Computed values

- cubic CuI(110)/tetragonal ZnSnAs2(110): r2SCAN+rVV10 with HSE06 band edges (remark: not checked against measurements) valence-band edge of the film above that of the substrate -0.43 eV, conduction-band edge of the film above that of the substrate 1.48 eV
- R-3m RbNdSe2(0001) on I41/amd Mg2NF(101): r2SCAN+rVV10 ideal work of separation (W_sep) 0.27 J m-2, minimum distance across the interface d_min 2.80 Å, interface dipole potential step ΔV -0.70 eV
- bilayer of V2Te3: r2SCAN+rVV10 (remark: this method failed a lab check: work of separation) work of adhesion (Wad) 0.312 J m-2
- P-3m1 ZrSe2(0001) on Pna21 CdP2(010): r2SCAN+rVV10 ideal work of separation (W_sep) 0.34 J m-2, minimum distance across the interface d_min 2.69 Å, interface dipole potential step ΔV 1.06 eV
- P4/mbm V3B2(100) on Fm-3m GeTe(100): r2SCAN+rVV10 minimum distance across the interface d_min 2.12 Å, interface dipole potential step ΔV -0.59 eV
- I4/mcm CuAl2(101) on P63mc ZnS(10-10) [4H polytype]: r2SCAN+rVV10 (remark: this method failed a lab check: work of separation) ideal work of separation (W_sep) 1.04 J m-2
- hexagonal Zr3Al3C5(0001) grown on hexagonal MnAs(10-11): r2SCAN+rVV10 ideal work of separation (W_sep) 2.30 J m-2, minimum distance across the interface d_min 2.45 Å, work function of the film minus that of the substrate -1.71 eV
- hexagonal Zr(0001) grown on monoclinic LaTaO4(100): r2SCAN+rVV10 (remark: this method failed a lab check: work of separation) ideal work of separation (W_sep) 1.96 J m-2